compound & space group & functional & V/N [Å^3/atom] \\
\hline
orthorhombic Rb$_4$HICl$_2$ & Cmmm, #65 & DFT (r2SCAN) & 37.2 \\
tetragonal BaIn$_2$Sb & P4mm, #99 & AM05 & 32.5 \\
tetragonal In$_2$S$_2$Te & I4$_1$md, #109 & PET-MAD-S 1.6 (machine-learned potential) & 31.8 \\
Br3 Cl1 F4 K1 Rb3 & Amm2, orthorhombic & SevenNet-l3i5 (machine-learned potential) & 27.7 \\